First-principles data

compound & space group & system & experiment & functional & remark & result \\
\hline
tetragonal Fe6AlGe & P4/mmm & transition: Curie & - & r2SCAN linear response & - & mean-field Curie temperature by linear response 1776 K; Curie-Weiss temperature by linear response 1773 K; magnon bandwidth by linear response 641 meV \\
NbO & Pm-3m & - & - & linear response in r2SCAN & - & electron-phonon coupling λ in r2SCAN 0.52 \\
MnGaAl & P4/nmm & - & - & r²SCAN & - & energy of formation -0.2 eV/atom \\
tetragonal Mn3Al & I4/mmm & (0 0 1)-oriented surface & - & r²SCAN & - & surface energy 1.9 J/m2 \\
hexagonal Sr3SbBO3 & P63/mmc & (10-12)-oriented surface & - & r²SCAN & - & surface energy 0.9 J/m2 \\
rhombohedral Mn3C2 & R-3c & - & - & r²SCAN & - & net moment 1.4 μB/atom \\
tetragonal MnCoAl2 & P4/mmm & - & - & r²SCAN & - & net moment 0.6 μB/atom \\
Ho2CTe & P63/mmc & (10-11) surface & - & r2SCAN+rVV10 & - & surface energy 1.2 J/m2 \\
rhombohedral Sr3Sc2O6 & R-3c & - & - & HSE06 & - & calculated least direct gap 5.30 eV \\
Sr4Nb4O11 & P4/mmm & (001) surface & - & r²SCAN & - & surface energy 1.1 J/m2 \\
trigonal SnV2O6 & P-31m & (11-22)-oriented surface & - & r²SCAN & - & surface energy 0.8 J/m2 \\
orthorhombic Ba3InAs3 & Pnma & - & - & HSE06 & - & calculated least direct gap 1.05 eV \\
double perovskite Ca3TeO6 & - & (1 1 -1)-oriented surface & - & r2SCAN+rVV10 & - & surface energy 1.5 J/m2 \\
alpha-Si3N4 & - & - & formation enthalpy = -850.9 kJ/mol (α) & r²SCAN & - & energy of formation -1.3 eV/atom \\
monoclinic AgCo(SO4)2 & C2/m & non-spin-polarized & - & r2SCAN+rVV10 & - & shear modulus 40.2 GPa; Young's modulus 102 GPa \\
orthorhombic MnPt5 & Cmmm & (1 3 1)-oriented surface & - & r²SCAN & - & surface energy 1.7 J/m2 \\
cubic RhSn & P213 & - & - & r²SCAN & - & density 10.75 g/cm³; energy above competing phases 27 meV/atom; cohesive energy 4.81 eV/atom; states at Fermi level 0.22 per eV per atom \\
BaSr2(AsO4)2 & R-3m & - & - & r²SCAN & - & shear modulus 42 GPa; Young's modulus 108 GPa \\
Li2O & Fm-3m & - & bulk modulus = 90 GPa (anti-fluorite) & r2SCAN+rVV10 & - & bulk modulus 89 GPa \\
cubic HfMn & Pm-3m & - & - & r²SCAN & - & energy of formation 0.0 eV/atom \\
tetragonal Ni2O(SO4) & I41/amd & (1 1 1)-oriented surface & - & r2SCAN+U & may be polar & surface energy 1.0 J/m2 \\
monoclinic K2B2S7 & C2/c & - & - & HSE06 & - & calculated band gap 3.7 eV \\
tetragonal MnGaSi & I4/mmm & (0 0 1)-oriented surface, non-spin-polarized & - & r²SCAN & - & work function 3.5 eV \\
CuNbO3 & C2/m & (110) surface & - & r²SCAN & - & surface energy 0.6 J/m2 \\